Formula; Symmetry; Case; Method; Remark; Result
Ta4N5; I4/m; Ag on Ta's site, rich limits set by the pure elements or spontaneous vacancies, ignoring other compounds; r²SCAN; not checked against measurements; "dissolution energy of Ag from bulk Ag (Ta-rich) 5.07 eV; dissolution energy of Ag from bulk Ag (N-rich) 3.11 eV"
ligand-exchange reaction TaCl5 + Al(N(CH3)2)3 → Ta(N(CH3)2)Cl4 + Al(N(CH3)2)2Cl in the gas phase; -; -; transition-state theory with Eckart tunneling on PBE0-D3(BJ)//ωB97X-D3(BJ); "not checked against measurements; in ωB97M-V at 300 °C it's limited by collisions, so only an upper bound; a lower saddle may exist; overstated, as the saddle lies below the reactants; the pair may be trapped as a complex"; "log10(k∞/cm³ molecule⁻¹ s⁻¹) at 100 °C -9.7; log10(k∞/cm³ molecule⁻¹ s⁻¹) at 200 °C -9.7; log10(k∞/cm³ molecule⁻¹ s⁻¹) at 300 °C -10.1; log10(k∞/cm³ molecule⁻¹ s⁻¹) at 400 °C -10.8"
interstitial H near the interface of SiO2 on Si(001) under 1.5% biaxial tension; -; depth of 5.5 Å in amorphous SiO2 from interface 1, 1 O neighbor(s) in charge state +1, 1 Si neighbor(s) in charge state -1; r²SCAN; "one site in one model; the same calculation in HSE06 missed its lab check"; U_eff (q = 0) -1.29 eV
Ru(0001) with 6.0×10¹⁴ Cl/cm² on its terrace; -; etch step *RuO3 + *Cl → RuO3Cl(g) (the Ru is an adatom, and takes Cl from the terrace), 1.01 nm² slab cell; rev-vdW-DF2//r2SCAN+rVV10; not checked against measurements; reaction energy to the adsorbed product in its lowest form found 0.40 eV
NiAl; Pm-3m; free-standing 1.42 nm thick (110) film, 7 atomic layers, 300 K, current along [001]; r²SCAN; not checked against measurements; "width-normalised Sharvin conductance GSh/W 17.8 G₀/nm; ballistic Landauer conductance per cross-sectional area G/A 0.973 ×10¹⁵ S/m²; ballistic conductance per unit area relative to bulk 0.985; σ/σ_bulk (same constant τ) 0.793"
fourth transition state in the aqueous cleavage of the Si-N bond of Si(NH2)2F-NH2 (a cluster model of silicon nitride) by OH⁻; -; "3 further explicit waters, etchant at 1 mol/L, associative path; at this point: Si-N breaks"; B3LYP-D4/C-PCM; -; "distance between the central Si and the leaving N 2.418 Å; magnitude of the imaginary frequency ν‡ 165 1/cm"
gas-phase reaction WCl5(OH2) → WCl5 + H2O; -; -; a collision-limit estimate on CCSD(T)//PBE0-D3(BJ); "not checked against measurements; spin-orbit coupling is treated only roughly"; "log10 of an upper bound on the high-pressure rate constant in s⁻¹ at 200 °C 10.0; log10 of an upper bound on the high-pressure rate constant in s⁻¹ at 300 °C 11.0; log10 of an upper bound on the high-pressure rate constant in s⁻¹ at 400 °C 11.8"
hydrogen-terminated silicon (100)-(2×1) with one hydrogen atom at each end of every dimer; -; "band of the Hf-N stretch of N bonded to two C and Hf (mixed with the rock of CH3 bonded to N; 2 modes per cell) at the reacting site after the step Si-H* + HfCp(NMe2)3 → Si-Hf(C5H5)(NMe2)2* + HNMe2, 1.2 nm² per periodic cell"; GGA-PBEsol; the product may have lower forms; mean internuclear distance r of the bonds taking part in the stretch 2.017 Å